According to ωB97M-V//ωB97X-D3(BJ), gaseous P(NH2) (name: amidophosphorus) (remark: a ground state's spin is unsure) has a weight of P-centered 3p orbitals in the vertical-ionization hole orbital of 74 %, a weight of N-centered 2p orbitals in the vertical-ionization hole orbital of 24 % and an rms radius of the hole orbital for vertical ionization of 1.6 Å.

According to ωB97M-V//ωB97X-D3(BJ), gaseous PH(tBu) (name: (tert-butyl)hydridophosphorus) has a weight of P-centered 3p orbitals in the vertical-ionization hole orbital of 93 % and an rms radius of the hole orbital for vertical ionization of 1.6 Å.

At the ωB97M-V//ωB97X-D3(BJ) level, gaseous PH2(SiMe3) (name: (trimethylsilyl)phosphine) shows a weight of P-centered 3p orbitals in the vertical-ionization hole orbital of 71 %, a weight of C-centered 2p orbitals in the vertical-ionization hole orbital of 9 %, a weight of Si-centered 3p orbitals in the vertical-ionization hole orbital of 8 %, a weight of P-centered 3s orbitals in the vertical-ionization hole orbital of 7 % and an rms radius of the hole orbital for vertical ionization of 1.8 Å.

At the ωB97M-V//ωB97X-D3(BJ) level, gaseous P(OH) (name: hydroxophosphorus) shows a weight of P-centered 3p orbitals in the vertical-ionization hole orbital of 82 %, a weight of O-centered 2p orbitals in the vertical-ionization hole orbital of 16 % and an rms radius of the hole orbital for vertical ionization of 1.5 Å.

According to ωB97M-V//ωB97X-D3(BJ), gaseous PH2(NH2) (name: aminophosphine) has a weight of P-centered 3p orbitals in the vertical-ionization hole orbital of 68 %, a weight of P-centered 3s orbitals in the vertical-ionization hole orbital of 15 %, a weight of H-centered 1s orbitals in the vertical-ionization hole orbital of 11 %, a weight of N-centered 2p orbitals in the vertical-ionization hole orbital of 4 % and an rms radius of the hole orbital for vertical ionization of 1.4 Å.

At the ωB97M-V//ωB97X-D3(BJ) level, gaseous PH(OMe) (name: hydrido(methoxo)phosphorus) shows a weight of P-centered 3p orbitals in the vertical-ionization hole orbital of 81 %, a weight of O-centered 2p orbitals in the vertical-ionization hole orbital of 17 % and an rms radius of the hole orbital for vertical ionization of 1.5 Å.

According to ωB97M-V//ωB97X-D3(BJ), gaseous P(SiH3)2 (name: bis(silyl)phosphorus) has a weight of P-centered 3p orbitals in the vertical-ionization hole orbital of 86 %, a weight of H-centered 1s orbitals in the vertical-ionization hole orbital of 12 % and an rms radius of the hole orbital for vertical ionization of 1.7 Å.

At the ωB97M-V//ωB97X-D3(BJ) level, gaseous P(NMe2)2 (name: bis(dimethylamido)phosphorus) shows a weight of P-centered 3p orbitals in the vertical-ionization hole orbital of 67 %, a weight of N-centered 2p orbitals in the vertical-ionization hole orbital of 23 %, a weight of H-centered 1s orbitals in the vertical-ionization hole orbital of 5 % and an rms radius of the hole orbital for vertical ionization of 1.8 Å.

At the ωB97M-V//ωB97X-D3(BJ) level, gaseous PMe2(iPr) (name: isopropyldimethylphosphine) shows a weight of P-centered 3p orbitals in the vertical-ionization hole orbital of 65 %, a weight of P-centered 3s orbitals in the vertical-ionization hole orbital of 12 %, a weight of H-centered 1s orbitals in the vertical-ionization hole orbital of 12 %, a weight of C-centered 2p orbitals in the vertical-ionization hole orbital of 10 % and an rms radius of the hole orbital for vertical ionization of 1.7 Å.

According to ωB97M-V//ωB97X-D3(BJ), gaseous P(tBu) (name: (tert-butyl)phosphorus) has a weight of P-centered 3p orbitals in the vertical-ionization hole orbital of 93 % and an rms radius of the hole orbital for vertical ionization of 1.6 Å.

At the ωB97M-V//ωB97X-D3(BJ) level, gaseous P(NMe2) (name: (dimethylamido)phosphorus) shows a weight of P-centered 3p orbitals in the vertical-ionization hole orbital of 95 % and an rms radius of the hole orbital for vertical ionization of 1.6 Å.

According to ωB97M-V//ωB97X-D3(BJ), gaseous BH3(PMe3) (name: trihydrido(trimethylphosphine)boron) has a weight of P-centered 3p orbitals in the vertical-ionization hole orbital of 31 %, a weight of B-centered 2p orbitals in the vertical-ionization hole orbital of 28 %, a weight of H-centered 1s orbitals in the vertical-ionization hole orbital of 22 %, a weight of C-centered 2p orbitals in the vertical-ionization hole orbital of 11 % and an rms radius of the hole orbital for vertical ionization of 1.8 Å.